Computed values

At the r2SCAN meta-GGA level, Hf3O3N2(100) surface (Cmcm) (outermost layer Hf3O3N2, subsurface Hf3O3N2) shows a surface relaxation Δz of the outer Hf atoms (relative to the slab center, outward positive) of -0.11 Å and a surface relaxation Δz of the outer N atoms (relative to the slab center, outward positive) of -0.01 Å. According to r2SCAN+rVV10, Sc2SbTe(10-10) surface (P6_3/mmc) (outermost layer Te (out of Sc2Te), subsurface 2 Sc (out of Sc2Te) and 2 Sb) has a surface relaxation Δz of the outer Te atoms (relative to the slab center, outward positive) of -0.11 Å. At the r2SCAN meta-GGA level, the (010) surface of Tl2PbCu(NO2)6 (Fmmm) (ending in half a plane of Tl2O4 over N) shows a surface relaxation Δz of the outer Tl atoms (relative to the slab center, outward positive) of -0.34 Å and a surface relaxation Δz of the outer O atoms (relative to the slab center, outward positive) of -0.05 Å. According to r2SCAN meta-GGA, the (001) surface of Sr3Hf2O7 (Ccce) (ending in 2 O over Sr3Hf2O3) has a surface relaxation Δz of the outer O atoms (relative to the slab center, outward positive) of -0.17 Å. According to r2SCAN meta-GGA, Ti4YN6(100) surface (Cmcm) (outermost layer Ti4YN6, subsurface Ti4YN6) has a surface relaxation Δz of the outer Y atoms (relative to the slab center, outward positive) of 0.10 Å and a surface relaxation Δz of the outer Ti atoms (relative to the slab center, outward positive) of -0.24 Å. According to r2SCAN+rVV10, the (10-10) surface of gamma-In2Se3 (P61) (ending in Se over half a plane of Se, 2 In, half a plane of Se and Se) has a surface relaxation Δz of the outer Se atoms (relative to the slab center, outward positive) of -0.10 Å. At the r2SCAN meta-GGA level, Al2Ta3C(100) surface (P4_132) (outermost layer half a layer of TaC, subsurface Al) shows a surface relaxation Δz of the outer Ta atoms (relative to the slab center, outward positive) of -0.28 Å and a surface relaxation Δz of the outer C atoms (relative to the slab center, outward positive) of -0.71 Å. According to r2SCAN meta-GGA, the (100) surface of CeOs4B4 (P42/n) (ending in half a plane of Ce over Os) has a surface relaxation Δz of the outer Ce atoms (relative to the slab center, outward positive) of -0.24 Å. According to r2SCAN+rVV10, the (001) surface of Ca4Bi2O (I4/mmm) (ending in Ca over Bi) has a surface relaxation Δz of the outer Ca atoms (relative to the slab center, outward positive) of -0.10 Å. At the r2SCAN meta-GGA level, Al5Ba3(10-11) surface (P6_3/mmc) (outermost layer half a layer of Ba, subsurface Ba and Al) shows a surface relaxation Δz of the outer Ba atoms (relative to the slab center, outward positive) of -0.33 Å. According to r2SCAN meta-GGA, SnMn2S4(201) surface (Cmmm) (outermost layer SnMn2S4, subsurface SnMn2S4) has a surface relaxation Δz of the outer Sn atoms (relative to the slab center, outward positive) of -0.19 Å and a surface relaxation Δz of the outer Mn atoms (relative to the slab center, outward positive) of -0.21 Å. At the r2SCAN meta-GGA level, Sn2Ag2Sr(103) surface (I4/mmm) (outermost layer Ag, subsurface Sn) shows a surface relaxation Δz of the outer Ag atoms (relative to the slab center, outward positive) of -0.56 Å. According to r2SCAN meta-GGA, the (01-12) surface of Mo3Se4 (R-3) (ending in Se over Se and Mo) has a surface relaxation Δz of the outer Se atoms (relative to the slab center, outward positive) of 0.03 Å. At the r2SCAN meta-GGA level, ν-SmBO3(001) surface (outermost layer 2 O, subsurface Sm) shows a surface relaxation Δz of the outer O atoms (relative to the slab center, outward positive) of -0.02 Å. At the r2SCAN meta-GGA level, the (001) surface of La2O2Te (I4/mmm) (ending in half a plane of Te over La) shows a surface relaxation Δz of the outer Te atoms (relative to the slab center, outward positive) of -0.32 Å. At the r2SCAN meta-GGA level, Mg2Ba5(021) surface (Ibam) (outermost layer Ba, subsurface Ba and BaMg2) shows a surface relaxation Δz of the outer Ba atoms (relative to the slab center, outward positive) of -0.22 Å. At the r2SCAN meta-GGA level, IrTiP(001) surface (Pnma) (outermost layer Ir, subsurface P) shows a surface relaxation Δz of the outer Ir atoms (relative to the slab center, outward positive) of -0.22 Å. According to r2SCAN+U, PtCoAgO4(110) surface (Imma) (outermost layer half a layer of Ag, subsurface O) has a surface relaxation Δz of the outer Ag atoms (relative to the slab center, outward positive) of -0.27 Å. At the r2SCAN meta-GGA level, Fe4ZrSi2(100) surface (Pnnm) (outermost layer half a layer of Zr, subsurface Fe) shows a surface relaxation Δz of the outer Zr atoms (relative to the slab center, outward positive) of -0.43 Å. According to r2SCAN meta-GGA, Cs3B12H12Br(10-11) surface (R-3m) (outermost layer half a layer of Cs2Br, subsurface H) has a surface relaxation Δz of the outer Cs atoms (relative to the slab center, outward positive) of -0.35 Å and a surface relaxation Δz of the outer Br atoms (relative to the slab center, outward positive) of 0.25 Å. At the r2SCAN meta-GGA level, SnGaAu2La(100) surface (P4/nmm) (outermost layer SnGaAu2La, subsurface SnGaAu2La) shows a surface relaxation Δz of the outer La atoms (relative to the slab center, outward positive) of -0.19 Å, a surface relaxation Δz of the outer Ga atoms (relative to the slab center, outward positive) of 0.11 Å and a surface relaxation Δz of the outer Sn atoms (relative to the slab center, outward positive) of 0.40 Å. According to r2SCAN meta-GGA, Bi6ZnO16S2(100) surface (C2) (outermost layer O, subsurface O) has a surface relaxation Δz of the outer O atoms (relative to the slab center, outward positive) of -0.10 Å. According to r2SCAN meta-GGA, rhombohedral Al4C3(0001) surface (outermost layer Al, subsurface C) has a surface relaxation Δz of the outer Al atoms (relative to the slab center, outward positive) of -0.09 Å. According to r2SCAN meta-GGA, CoLaO3(121) surface (Pnma) (outermost layer 4 O, subsurface O) has a surface relaxation Δz of the outer O atoms (relative to the slab center, outward positive) of -0.19 Å. At the r2SCAN meta-GGA level, TiGaLaO5(110) surface (C2/c) (outermost layer O, subsurface LaGaO) shows a surface relaxation Δz of the outer O atoms (relative to the slab center, outward positive) of -0.08 Å. At the r2SCAN meta-GGA level, CrCs2O4(101) surface (Pnma) (outermost layer 2 O, subsurface Cs) shows a surface relaxation Δz of the outer O atoms (relative to the slab center, outward positive) of -0.16 Å. According to r2SCAN meta-GGA, half-Heusler SnAuY(110) surface (F-43m) (outermost layer SnAuY, subsurface SnAuY) has a surface relaxation Δz of the outer Y atoms (relative to the slab center, outward positive) of -0.04 Å, a surface relaxation Δz of the outer Au atoms (relative to the slab center, outward positive) of -0.09 Å and a surface relaxation Δz of the outer Sn atoms (relative to the slab center, outward positive) of 0.20 Å. At the r2SCAN meta-GGA level, GaHf2Sb3(100) surface (P-4m2) (outermost layer half a layer of HfSb2, subsurface HfGaSb) shows a surface relaxation Δz of the outer Hf atoms (relative to the slab center, outward positive) of -0.28 Å. According to r2SCAN meta-GGA, the (010) surface of Cd4OS3 (Pmn21) (ending in Cd over S) has a surface relaxation Δz of the outer Cd atoms (relative to the slab center, outward positive) of -0.58 Å. At the r2SCAN+U+rVV10 level, FeSr2O3Br(001) surface (P4/nmm) (outermost layer Br, subsurface Sr) shows a surface relaxation Δz of the outer Br atoms (relative to the slab center, outward positive) of 0.04 Å. According to r2SCAN meta-GGA, AlB2-type HfB2(10-10) surface (outermost layer half a layer of Hf, subsurface B) has a surface relaxation Δz of the outer Hf atoms (relative to the slab center, outward positive) of -0.08 Å. According to r2SCAN+rVV10, HgMgSeS(11-20) surface (R3m) (outermost layer HgMgSeS, subsurface HgMgSeS) has a surface relaxation Δz of the outer Mg atoms (relative to the slab center, outward positive) of -0.65 Å, a surface relaxation Δz of the outer Hg atoms (relative to the slab center, outward positive) of -0.30 Å, a surface relaxation Δz of the outer Se atoms (relative to the slab center, outward positive) of 0.47 Å and a surface relaxation Δz of the outer S atoms (relative to the slab center, outward positive) of -0.18 Å.